* V$_{6}$BC$_{3}$ [#11]: r2SCAN real dielectric function ε$_{1}$(633 nm) 1.8, imaginary part of the dielectric function at 633 nm 26
* intermetallic BaMg$_{2}$RhGa [#123]: r2SCAN real dielectric function ε$_{1}$(633 nm) 10, imaginary part of the dielectric function at 633 nm 11
* intermetallic SmAuSn [#186]: r2SCAN real dielectric function ε$_{1}$(633 nm) 16, imaginary part of the dielectric function at 633 nm 33
* zirconium ruthenium gallium silicide (Zr$_{2}$Ru$_{5}$GaSi$_{2}$) [#127]: r2SCAN real dielectric function ε$_{1}$(633 nm) 12, imaginary part of the dielectric function at 633 nm 24
* intermetallic Ba$_{2}$Au$_{3}$InBi$_{4}$ [#115]: r²SCAN+rVV10 real dielectric function ε$_{1}$(633 nm) 0.67, imaginary part of the dielectric function at 633 nm 18
* strontium lanthanum palladium arsenide (SrLa$_{2}$Pd$_{4}$As$_{4}$) [#47]: r2SCAN real dielectric function ε$_{1}$(633 nm) 3.9, imaginary part of the dielectric function at 633 nm 14
* Hf$_{7}$B$_{6}$CN$_{2}$ [#65]: r2SCAN real dielectric function ε$_{1}$(633 nm) 2.7, imaginary part of the dielectric function at 633 nm 18
* intermetallic V$_{4}$Mo$_{3}$Al [#123]: r2SCAN real dielectric function ε$_{1}$(633 nm) -4.3, imaginary part of the dielectric function at 633 nm 28
* Ca8AgIn2 [C2/m]: r2SCAN real dielectric function ε$_{1}$(633 nm) -6.7, imaginary part of the dielectric function at 633 nm 11
* intermetallic YCuZn [#12]: r2SCAN real dielectric function ε$_{1}$(633 nm) -7.9, imaginary part of the dielectric function at 633 nm 13
* CaAu2Ge2 [I4/mmm]: r2SCAN real dielectric function ε$_{1}$(633 nm) 5.0, imaginary part of the dielectric function at 633 nm 9.3
* intermetallic TaCoCuAl [#216]: r2SCAN real dielectric function ε$_{1}$(633 nm) 8.4, imaginary part of the dielectric function at 633 nm 28
* intermetallic LiSc$_{2}$Ir [#225]: r2SCAN real dielectric function ε$_{1}$(633 nm) 5.1, imaginary part of the dielectric function at 633 nm 13
* thulium palladium germanide (TmPd2Ge) [Pnma, orthorhombic]: r2SCAN real dielectric function ε$_{1}$(633 nm) 4.2, imaginary part of the dielectric function at 633 nm 23
* lanthanum zinc aluminum germanide (La$_{2}$Zn$_{3}$AlGe$_{4}$) [#115]: r2SCAN real dielectric function ε$_{1}$(633 nm) -0.71, imaginary part of the dielectric function at 633 nm 28
* intermetallic Ca$_{4}$Ag$_{3}$Al [#25]: r2SCAN real dielectric function ε$_{1}$(633 nm) -9.7, imaginary part of the dielectric function at 633 nm 9.4
* LaScB12 [P4/mmm]: r2SCAN real dielectric function ε$_{1}$(633 nm) 3.8, imaginary part of the dielectric function at 633 nm 2.3
* Sc$_{6}$P$_{5}$S [#12]: r2SCAN real dielectric function ε$_{1}$(633 nm) 10, imaginary part of the dielectric function at 633 nm 10
* intermetallic Pt$_{5}$AuZn$_{6}$ [#65]: r2SCAN real dielectric function ε$_{1}$(633 nm) -6.0, imaginary part of the dielectric function at 633 nm 13
* calcium niobium sulfide (CaNb$_{3}$S$_{6}$) [#182]: r2SCAN real dielectric function ε$_{1}$(633 nm) 13, imaginary part of the dielectric function at 633 nm 1.2
* intermetallic HfZr$_{2}$Au [#99]: r2SCAN real dielectric function ε$_{1}$(633 nm) -9.2, imaginary part of the dielectric function at 633 nm 29
* intermetallic PaPdCu$_{4}$ [#216]: r2SCAN real dielectric function ε$_{1}$(633 nm) 9.1, imaginary part of the dielectric function at 633 nm 18
* intermetallic Co$_{5}$Ni$_{4}$ [#139]: r2SCAN real dielectric function ε$_{1}$(633 nm) -9.7, imaginary part of the dielectric function at 633 nm 20
* intermetallic Tm$_{5}$Pt$_{3}$ [#193]: r2SCAN real dielectric function ε$_{1}$(633 nm) -4.2, imaginary part of the dielectric function at 633 nm 19
* iron molybdenum silicide (Fe$_{2}$MoSi) [#123]: r2SCAN real dielectric function ε$_{1}$(633 nm) 2.7, imaginary part of the dielectric function at 633 nm 29
* Y4BiAsTe2 [P2/m]: r²SCAN+rVV10 real dielectric function ε$_{1}$(633 nm) 6.4, imaginary part of the dielectric function at 633 nm 5.0
* intermetallic ScZnSn$_{2}$ [#123]: r2SCAN real dielectric function ε$_{1}$(633 nm) -13, imaginary part of the dielectric function at 633 nm 23
* intermetallic SrPt$_{2}$Al [#62]: r2SCAN real dielectric function ε$_{1}$(633 nm) -1.8, imaginary part of the dielectric function at 633 nm 19
* intermetallic NbWMo$_{4}$ [#65]: r2SCAN real dielectric function ε$_{1}$(633 nm) -1.4, imaginary part of the dielectric function at 633 nm 28
* intermetallic Ca$_{2}$YAu$_{2}$ [#127]: r2SCAN real dielectric function ε$_{1}$(633 nm) -11, imaginary part of the dielectric function at 633 nm 14
* intermetallic Sc$_{3}$ZrRu$_{4}$ [#166]: r2SCAN real dielectric function ε$_{1}$(633 nm) 7.9, imaginary part of the dielectric function at 633 nm 14
* samarium iron phosphide (SmFe4P12) [Im-3, cubic]: r2SCAN real dielectric function ε$_{1}$(633 nm) 23, imaginary part of the dielectric function at 633 nm 14